First-principles data

* cerium-doped ZrO2, antipolar orthorhombic phase (Pbca), dopant concentration 12.5% of cation sites, 0% biaxial strain relative to the polar phase's (111) plane, lowest-energy orientation for this phase, one Zr28Ce4O64 SQS cell: HSE06 on r2SCAN+rVV10 geometries (remark: not checked against measurements) calculated band gap (counting any defect levels) 3.95 eV
* perovskite CaTiO3 with 1 K for Ca and 1 Nb for Ti in 8 formula units, one quasi-random cell, stress-free, space group P1: r2SCAN+rVV10 (remark: not checked against measurements) calculated band gap 2.70 eV
* polar orthorhombic (Pca21) HfO2 with Er on 6.25% of the cation sites and compensating vacancies on 1.56% of the O sites, (001)-oriented film at 0% epitaxial strain, biaxial, one Hf30Er2O63 special quasirandom structure, uniform switching through the t-phase: HSE06 on r2SCAN+rVV10 geometries (remark: the tetragonal structure is no minimum here, so the path may pass by others; 4f levels left out) calculated band gap (at the transition state) 5.41 eV
* single-layer GaInSSe2 with the α-In2Se3 structure, layer sequence Se–Ga–S–In–Se from the bottom, top-tetrahedral reversed form strained to the lattice of the bottom-tetrahedral polar form: PBEsol with spin-orbit coupling (remark: not checked against measurements) calculated band gap 1.39 eV
* an antiparallel bilayer of GaSe-type AlSe on HfSe2 in AbC BaaB stacking, sites lettered from the bottom, anions in capitals, strained to a common lattice: rev-vdW-DF2 with spin-orbit coupling (remark: not checked against measurements) calculated band gap 0.34 eV
* polar orthorhombic (Pca21) Hf0.25Zr0.75O2 with Mg on 3.12% of the cation sites and compensating vacancies on 1.56% of the O sites, fully relaxed, single Zr24Hf7MgO63 SQS: r²SCAN (remark: not checked against measurements) calculated band gap (counting any defect levels) 4.08 eV
* Tb-doped antipolar orthorhombic Pbca HfO2 with 18.8% Tb on the cation sites and 4.69% charge-compensating O vacancies on the O sites, fully relaxed, single Hf26Tb6O61 SQS: LDA (remark: not checked against measurements; a more distorted form of the stress-free antipolar phase is lower; 4f levels left out) calculated band gap (counting any defect levels) 3.94 eV
* polar orthorhombic (Pca21) Hf0.5Zr0.5O2, (101) thin film, in-plane biaxial strain 0%, one Hf16Zr16O64 quasirandom supercell, homogeneous ferroelectric switching along the Pbcm path in which O²⁻ penetrates the cation planes: HSE06 on r2SCAN+rVV10 geometries calculated band gap (at the transition state) 5.68 eV
* HfSSe on SnS2 with the S plane at the interface (S-Hf-Se upward), AbC BcA stacking, bottom-up stacking notation, uppercase anions, strained into a commensurate 1×1 cell: optB86b-vdW (remark: not checked against measurements) calculated band gap 0.46 eV
* perovskite SrTiO3 with 4 Ba for Sr in 8 formula units, one quasi-random cell, (111) film at -2% biaxial strain, space group Cc: DD-PBE0 on r2SCAN+rVV10 geometries (remark: not checked against measurements; for one orientation of the dopants) calculated band gap 3.37 eV
* sphalerite-structure AlN:(In,Gd) with 12.5 at.% In and 12.5 at.% Gd relative to all cations, fully relaxed, single Al36In6Gd6N48 SQS: PBEsol (remark: the same calculation in HSE06 missed its lab check; 4f levels left out) calculated band gap (counting any defect levels) 2.38 eV
* cubic rocksalt (B1) AlN with magnesium and tungsten substituting 6.25% and 2.08% of the cations, respectively, fully relaxed, single Al44Mg3WN48 SQS: LDA (remark: the same calculation in HSE06 missed its lab check) calculated band gap (counting any defect levels) 1.29 eV